* yttrium nickel fluoride YNiF<sub>6</sub> in P-1, #2: r²SCAN+U stiffness coefficient c<sub>11</sub> 41.1 GPa, stiffness coefficient c<sub>12</sub> -5.7 GPa, stiffness coefficient c<sub>13</sub> 22.5 GPa, stiffness coefficient c<sub>22</sub> 45.1 GPa, stiffness coefficient c<sub>23</sub> 23.1 GPa, stiffness coefficient c<sub>33</sub> 77.4 GPa
* CaAg(SeO<sub>3</sub>)<sub>2</sub> in C2/c, #15: r2SCAN stiffness coefficient c<sub>44</sub> 4.1 GPa, stiffness coefficient c<sub>55</sub> 13.0 GPa, stiffness coefficient c<sub>66</sub> 2.6 GPa, stiffness coefficient c<sub>15</sub> 0.7 GPa, stiffness coefficient c<sub>25</sub> -5.0 GPa, stiffness coefficient c<sub>35</sub> -5.6 GPa
* Ti-Nb-Mn compound Ti<sub>3</sub>NbMn<sub>4</sub> in Pmmm, #47: r2SCAN stiffness coefficient c<sub>11</sub> 256 GPa, stiffness coefficient c<sub>12</sub> 53.3 GPa, stiffness coefficient c<sub>13</sub> 58.1 GPa, stiffness coefficient c<sub>22</sub> 216 GPa, stiffness coefficient c<sub>23</sub> 112 GPa, stiffness coefficient c<sub>33</sub> 207 GPa
* CuO (cupric oxide) in P4<sub>2</sub>/mmc, #131: r2SCAN stiffness coefficient c<sub>11</sub> 268 GPa, stiffness coefficient c<sub>12</sub> 57.9 GPa, stiffness coefficient c<sub>13</sub> 129 GPa, stiffness coefficient c<sub>33</sub> 409 GPa, stiffness coefficient c<sub>44</sub> 11.3 GPa, stiffness coefficient c<sub>66</sub> 4.4 GPa